Mg5ScY6 (space group Immm) was studied in r2SCAN meta-GGA, where its mean Bader charge on yttrium atoms equals 0.94 e, its mean Bader charge on scandium atoms equals -1.86 e and its mean Bader charge on magnesium atoms equals -0.75 e.

Hf4Mn2In5 (space group P2/m) was studied in r2SCAN meta-GGA, where its mean Bader charge on hafnium atoms equals 1.16 e, its mean Bader charge on manganese atoms equals -0.95 e and its mean Bader charge on indium atoms equals -0.55 e.

Within r2SCAN+rVV10, Sn2Cs3GeBr9 (space group P-3m1) is found to have a mean Bader charge on cesium atoms of 0.88 e, a mean Bader charge on tin atoms of 1.19 e, a mean Bader charge on germanium atoms of 0.98 e and a mean Bader charge on bromine atoms of -0.67 e.

RhTlRbCl6 (space group P312) was studied in r2SCAN+rVV10, where its mean Bader charge on rubidium atoms equals 0.88 e, its mean Bader charge on thallium atoms equals 0.98 e, its mean Bader charge on rhodium atoms equals 1.08 e and its mean Bader charge on chlorine atoms equals -0.49 e.

Within r2SCAN meta-GGA, InCu6Pd12 (space group R-3) is found to have a mean Bader charge on palladium atoms of -0.20 e, a mean Bader charge on copper atoms of 0.25 e and a mean Bader charge on indium atoms of 0.88 e.

Al3Ir2RhHf3 (space group P-62m) was studied in r2SCAN meta-GGA, where its mean Bader charge on hafnium atoms equals 1.70 e, its mean Bader charge on rhodium atoms equals -3.41 e, its mean Bader charge on iridium atoms equals -3.14 e and its mean Bader charge on aluminum atoms equals 1.54 e.

Within r2SCAN meta-GGA, SnInZnS4 (space group Imma) is found to have a mean Bader charge on zinc atoms of 0.99 e, a mean Bader charge on indium atoms of 1.46 e, a mean Bader charge on tin atoms of 1.38 e and a mean Bader charge on sulfur atoms of -0.96 e.

RhPt12Sb3 (space group P4/mmm) was studied in r2SCAN meta-GGA, where its mean Bader charge on rhodium atoms equals 0.23 e, its mean Bader charge on platinum atoms equals -0.28 e and its mean Bader charge on antimony atoms equals 1.04 e.